LDA gives the polar Pca2₁ phase of ZrO2 with 6.25 cat.% Ba and 6.25 cat.% W (fully relaxed, single Zr28Ba2W2O64 SQS) (remark: not checked against measurements) a mean optical permittivity of 5.62.
LDA predicts that polar orthorhombic Hf0.5Zr0.5O2 with Ce substituting for 12.5% of the cations (fully relaxed, single Hf14Zr14Ce4O64 SQS) (remark: not checked against measurements) has a mean optical permittivity of 5.66.
LDA gives Si-doped tetragonal ZrO2 (P42/nmc) with 6.25% of the cation sites substituted (on a (111) polar-phase template at -2% epitaxial strain, in its own energetically favored orientation, one Zr30Si2O64 quasirandom configuration) (remark: not checked against measurements) a mean optical permittivity of 5.41.
HSE06 predicts that polar orthorhombic (Pca21) Hf0.5Zr0.5O2 with Er on 18.8% of the cation sites and compensating vacancies on 4.69% of the O sites (fully relaxed, single Hf13Zr13Er6O61 SQS) (remark: not checked against measurements; the polar phase is strongly distorted; a more distorted form of the stress-free polar phase is lower) has a mean optical permittivity of 4.36.
LDA gives tetragonal (P42/nmc) Hf0.5Zr0.5O2:La with La at a cation-site fraction of 12.5% and compensating V_O at an O-site fraction of 3.12% (fully relaxed, single Hf14Zr14La4O62 SQS) (remark: not checked against measurements; the tetragonal cell is distorted, and is tetragonal only on average) a mean optical permittivity of 5.28.
LDA predicts that strontium-substituted HfO2 in the ferroelectric o-phase (Pca21) with a cation doping level of 6.25%, a compensating vacancy concentration of 3.12% of O sites and sequential dopant filling of adjacent (001) cation layers (Hf30Sr2O62 periodic cell, no epitaxial constraint, relaxed lattice) (remark: not checked against measurements) has a mean optical permittivity of 5.04.
r2SCAN gives polar orthorhombic (Pca21) Hf0.5Zr0.5O2 with Al on 12.5% of the cation sites and Ta on 12.5% of the cation sites (stress-free, one quasi-random Hf12Zr12Al4Ta4O64 cell) (remark: not checked against measurements; the polar phase is strongly distorted) a mean optical permittivity of 4.70.
LDA gives the P21/c phase of ZrO2 (at zero stress) (remark: not checked against measurements) a mean optical permittivity of 5.30.